Simulation summary

Within r²SCAN, H solute atom at the [1-10]-axis Σ11 symmetric tilt CSL boundary on the (113) plane of fcc Rh (one solute atom per 0.84 nm²) (remark: only its sign was checked against measurements) is found to have a Rice-Wang change in the work of separation per solute atom (negative if embrittling) (solute left where the cleavage finds it) of -0.74 eV and a change in the work of separation per area (solute left where the cleavage finds it) of -0.14 J/m².
A Zn atom (bonded to 5 O at 1.94 to 2.41 Å) in amorphous In-Zn oxide (In:Zn = 1:5) (defect-free, quenched sample 2) was studied in r²SCAN (remark: such values missed their lab check; a learned potential made the glass; the sign means little, as η is near 1), where its quadrupole coupling C_Q of ⁶⁷Zn equals 22.2 MHz and its field-gradient asymmetry η equals 0.99.
the gas-phase reaction MoCp(allyl)(CO)2 + H2 → MoCpH(CO)2 + propene was studied in PBE0-D3(BJ) (remark: not checked against measurements; a ground state's spin is unsure), where its reaction enthalpy at 298 K equals 136.2 kJ/mol and its reaction entropy at 298 K and 1 bar equals 80 J/(mol K).
Within r2SCAN+rVV10, the reaction Sn(acac)* + 3 F* → Sn vacancy + SnF3(acac)(g) at a top Sn atom (originally bonded to 6 F) on SnF4(001) (1.65 nm² cell) (remark: not checked against measurements) is found to have a desorption energy of the etch product of 4.65 eV.
Within ωB97X-D3(BJ), gaseous IrCl(PF3)⁺ (doublet, cation of: chloro(trifluorophosphine)iridium) is found to have a Hirshfeld charge on the Ir atom of 0.47 e, a Hirshfeld charge on the Cl atom of 0.08 e, a Hirshfeld charge on the trifluorophosphine ligand of 0.44 e, a Hirshfeld spin population on the Ir atom of 0.83, a Hirshfeld spin population on the Cl atom of 0.18 and a Hirshfeld spin population on the trifluorophosphine ligand of -0.01.
Within ωB97M-V//ωB97X-D3(BJ), the gas-phase dissociative electron attachment e⁻ + MoCl3(OEt) → MoCl3 + OEt⁻ (remark: not checked against measurements) is found to have a thermochemical threshold energy at 0 K of 1.65 eV.
Within RPBE//rev-vdW-DF2, layer of Br adatoms on the (111) surface of Al3Sc with mixed Al-Sc termination (1.16 nm² cell) (remark: not checked against measurements) is found to have a mean formation energy per adsorbate (6.9 per nm², against Br2(g)) of -1.68 eV, a mean formation energy per adsorbate (7.7 per nm², against Br2(g)) of -1.59 eV and a mean formation energy per adsorbate (10.3 per nm², against Br2(g)) of -1.24 eV.
the aqueous cleavage of the Si-H bond of Si(BH3⁻)(SiH3)(OH)-H (a cluster model of silicon with boron) by water (3 further explicit waters, in pure water, direct path with no adduct) was studied in r2SCAN-D4/SMD//B3LYP-D4 (remark: this method missed its lab check; the change with temperature is unreliable), where its log10 of the Eyring rate per bond in s⁻¹ (80 °C, in pure water) equals -7.2 and its log10 of the Eyring rate per bond in s⁻¹ (160 °C, in pure water) equals -5.1.
Within r2SCAN ΔSCF on r2SCAN+rVV10 geometries, a C atom (in C9H17HfN2; bonded to H, 2 C and Hf; one of 5 alike) of the adsorbed product of the step Si-H* + HfCp(NMe2)3 → Si-Hf(C5H5)(NMe2)2* + HNMe2 on 2×1-reconstructed Si(100) slab with both atoms of every dimer singly H-terminated (coverage 0.85 per nm²) (remark: its lab check passed, but had no case like this; the product may have lower forms) is found to have a core-level C 1s binding energy (from the vacuum level of the adsorbate-free surface, calibrated to one measured line) of 289.60 eV.
antipolar orthorhombic (Pbca) Hf0.5Zr0.5O2 with Al on 6.25% of the cation sites and compensating vacancies on 1.56% of the O sites (clamped to the polar phase's (111) plane at 0% biaxial strain, in its own lowest orientation, one quasi-random Hf15Zr15Al2O63 cell) was studied in HSE06 on r2SCAN+rVV10 geometries (remark: not checked against measurements), where its energy relative to the polar Pca21 film equals 7.1 meV per formula unit.
the reaction SiH2CH3* → CH3* + SiH2* on Si-terminated PtSi(011) (axes b < a < c) was studied in rev-vdW-DF2 (remark: this method missed its lab check), where its activation barrier from the adsorbed reactant equals 1.17 eV.
an O vacancy near the interface of SiO2 on both polar faces of 4H-SiC (3.1 Å into the amorphous SiO2 from interface 1, the Si face, (0001), of 4H-SiC against SiO2, at a site bonded to 2 Si) was studied in HISS (remark: one site in one model; a metastable level in HSE06; the same calculation in HSE06 missed its lab check), where its transition level above valence band of 4H-SiC (+2/+1) equals 1.47 eV and its transition level above valence band of 4H-SiC (+1/0) equals 0.53 eV.
Slip by 1/2[1-11] on (110) in CoAl (space group Pm-3m) (under 3% tensile strain along the plane's normal, counting the work against that constant stress) was studied in r²SCAN (remark: not checked against measurements), where its unstable stacking fault energy (relaxed only along the normal) equals 1378 mJ/m², its fraction of the slip at the energy's maximum (relaxed only along the normal) equals 0.6, its greatest restoring stress (relaxed only along the normal) equals 15.79 GPa and its fault energy after the whole slip (relaxed only along the normal) equals 1229 mJ/m².
the reaction MoHCp(CO)* → MoCp(CO)* + H* on Mo(110) was studied in harmonic transition-state theory on RPBE//rev-vdW-DF2, where its log10 of the forward rate constant in s⁻¹ (200 °C) equals 6.3, its log10 of the forward rate constant in s⁻¹ (300 °C) equals 7.4 and its log10 of the forward rate constant in s⁻¹ (400 °C) equals 8.2.
Within PBEsol (partly with r2SCAN force constants) + T-matrix, the point defect As_Si in 4H-SiC (space group P63mc) (4H polytype, quasi-cubic (k) Si site, charge +1) (remark: not checked against measurements; the defect's scattering is probably a little low; a weak resonance can come from the cell's size) is found to have a resonant phonon-scattering frequency of 6.3 THz.
Within RPBE//r2SCAN+rVV10, the reaction In(C2H5)* + F* + Zn(C2H5)2(g) → In(C2H5)2* + ZnF(C2H5)(g) at a top In atom (originally bonded to 3 O and 3 F) on fluorinated bixbyite In2O3(111), with 3.4 F per nm² (1.78 nm² cell) (remark: not checked against measurements; a state may be metastable) is found to have a reaction energy of the ligand's uptake of 0.91 eV.
Within r²SCAN, antipolar orthorhombic (Pbca) HfO2 with Ce on 37.5% of the cation sites (stress-free, one quasi-random Hf20Ce12O64 cell) (remark: not checked against measurements; the polar phase is strongly distorted) is found to have an energy relative to the polar Pca21 phase of 3.3 meV per formula unit.
An In atom (with a share of the trapped electrons; neighbours O at 2.10, 2.19, 2.30, 2.37 and 2.59 Å; nearest metal In at 2.90 Å; 1.7 Å from the defect) at an O vacancy (charge 0; the missing O was bonded to 2 In and 1 Ga; nearest metals In at 1.7 Å, In at 1.8 Å, Ga at 2.2 Å, In at 3.6 Å and Zn at 3.8 Å) in amorphous indium gallium zinc oxide with an atomic ratio of In:Ga:Zn = 10:1:1 was studied in LAK ΔSCF on r2SCAN geometries (remark: not checked against measurements; a learned potential made the glass; it may ionize in a larger cell), where its core-level In 3d binding-energy shift (relative to its element's mean in the defect-free film) equals -0.65 eV.
Within HSE06 on r2SCAN geometries, an O atom (bonded to 2 In and 2 Zn; 3.74 Å from the defect) at interstitial H (charge +1; as a hydroxyl; nearest metals Ga at 2.5 Å, Zn at 2.5 Å, Zn at 2.6 Å, Zn at 2.7 Å and In at 2.8 Å) in amorphous indium gallium zinc oxide with an atomic ratio of In:Ga:Zn = 1:1:4 (remark: such values missed their lab check; a learned potential made the glass) is found to have a quadrupole coupling C_Q of ¹⁷O of 2.86 MHz.
Within r2SCAN+rVV10, AlCl3 adsorbed on a full inhibitor layer of (dimethylamino)trimethylsilane (bound by SiMe3(NMe2) + H* → SiC3H9* + C2H7N; 2.8 per nm²), less one molecule per cell, on non-crystalline SiO2 with 4.1 surface OH groups per square nanometer (1.45 nm² cell) (remark: not checked against measurements; one patch of a glass that a learned potential made; the slab has a lower form) is found to have a molecular adsorption energy (negative if bound) of -1.50 eV.
Cl_i defect in amorphous In-Ga-Zn oxide, cation ratio In:Ga:Zn = 4:1:1 (at a site where it rests at charge -1 as a chloride ion, with Cl bonded to Ga at 2.57 Å, Zn at 2.72 Å, Zn at 2.82 Å, In at 2.82 Å, Fermi level at the conduction band minimum, against ½Cl2) was studied in HSE06 (relaxed in HSE06) (remark: a learned potential made the glass; not checked against measurements; one site in one model), where its formation energy (charge -1) equals -0.62 eV.
Within CCSD(T)//ωB97X-D3(BJ), AlCl(OH)(g) dissociating to AlCl(g) and OH(g) (remark: not checked against measurements) is found to have a bond dissociation energy at 0 K of 3.40 eV.
Within transition-state theory on rev-vdW-DF2//r2SCAN+rVV10, tetrakis(dimethylamido)hafnium adsorbed on a full inhibitor layer of methanethiol (bound by MeSH → CH3S* + ½ H2; 6.1 per nm²) on bare (111) face of copper (1.48 nm² cell, gas at 10 Pa) (remark: not checked against measurements; with estimated vibrations) is found to have a log10 of the equilibrium fractional coverage by the intact molecule, ignoring reactions (250 °C) of -10.4.
Ta in place of Hf paired with N in place of O at the 180° domain wall on (010) in polar orthorhombic (Pca21) HfO2 (with the tetragonal pattern reversed and the polar layers in register, which is locally Pbca, charge 0, defect at (0, 0, 0) and (0.25, -0.25, -0.25) of the non-polar parent's cell, 3-fold O site, one defect per 53 Å² of wall) was studied in LDA on r2SCAN+rVV10 geometries (remark: not checked against measurements), where its binding energy to the wall (positive if they attract) equals -0.003 eV and its size of its energy difference between the two domains equals 0.385 eV.
a free pair of neutral helium and osmium atoms (lowest electronic state found) was studied in scalar-relativistic r2SCAN, where its highest occupied orbital energy (0.1 Å apart) equals -6.01 eV, its highest occupied orbital energy (0.125 Å apart) equals -5.90 eV, its highest occupied orbital energy (0.15 Å apart) equals -5.76 eV, its highest occupied orbital energy (0.2 Å apart) equals -5.54 eV, its highest occupied orbital energy (0.25 Å apart) equals -5.38 eV and its highest occupied orbital energy (0.3 Å apart) equals -5.17 eV.
Within RPBE//rev-vdW-DF2, adsorbed CH3C on Al/Rh-terminated RhAl(110) (remark: the same calculation in rev-vdW-DF2 missed its lab check) is found to have a formation energy (against CH4(g) and H2(g)) of 2.78 eV.
Within r2SCAN+rVV10, a free-standing (111) slab of nonpolar orthorhombic (Pbcn) HfO2 with 5 cation layers (indexed on a 4.9 × 5.7 × 5.2 Å cell, in-plane lattice relaxed, with areas as cut, bare) (remark: not checked against measurements; the film left that phase as it relaxed, and what it became depends on the search) is found to have a mean bond length of O bound to 2 cations (at the surface) of 1.98 Å, a mean Bader charge of O bound to 2 cations (at the surface) of -1.26 e, a mean bond length of O bound to 3 cations (at the surface) of 2.13 Å, a mean Bader charge of O bound to 3 cations (at the surface) of -1.33 e, a mean bond length of O bound to 4 cations (at the surface) of 2.19 Å and a mean Bader charge of O bound to 4 cations (at the surface) of -1.34 e.
The removal of one surface atom as SiF4(g) on rearranged form of amorphous Si3N4 with F and NH, after replacing 3.4 N per nm² by 3 F each (1.16 nm² cell) was studied in rev-vdW-DF2//r2SCAN+rVV10 (remark: not checked against measurements; a rebuilt layer, which a real surface needn't reach; an upper bound; one patch of a glass that a learned potential made), where its removal energy (at the easiest site found, with any ligands taken from the surface) equals 3.26 eV.
Within scalar-relativistic MP2, a free pair of neutral boron and hafnium atoms (lowest electronic state found, relative to the separate atoms) (remark: not checked against measurements) is found to have an interaction energy (0.15 Å apart) of 10614.6 eV, an interaction energy (0.2 Å apart) of 5843.0 eV, an interaction energy (0.25 Å apart) of 3539.4 eV, an interaction energy (0.35 Å apart) of 1561.9 eV, an interaction energy (0.4 Å apart) of 1085.0 eV and an interaction energy (0.45 Å apart) of 770.3 eV.
interstitial H in amorphous In-Ga oxide (In:Ga = 1:2) (charge -1, as a hydroxyl whose O is bonded to Ga at 1.92 Å, Ga at 2.13 Å, In at 2.42 Å, with the next O 1.56 Å from H) was studied in r²SCAN (remark: a learned potential made the glass; this method's wavenumbers just missed their lab check), where its harmonic O-H stretch wavenumber equals 3123 cm-1, its O-H bond length equals 0.991 Å and its Bader charge of H equals 0.62 e.
a free pair of neutral magnesium and cesium atoms (lowest electronic state found, the interaction energy over the bare nuclei's repulsion) was studied in scalar-relativistic r2SCAN (remark: not checked against measurements), where its screening function (1.1 Å apart) equals 0.0102, its screening function (1.2 Å apart) equals 0.00811, its screening function (1.3 Å apart) equals 0.00646, its screening function (1.4 Å apart) equals 0.00514, its screening function (1.5 Å apart) equals 0.00406 and its screening function (1.6 Å apart) equals 0.00320.
the gas-phase ion-pair formation e⁻ + SeBr(NH2) → SeBr⁺ + NH2⁻ + e⁻ was studied in B2GP-PLYP-D3(BJ)//ωB97X-D3(BJ) (remark: not checked against measurements), where its thermochemical threshold energy at 0 K equals 10.88 eV.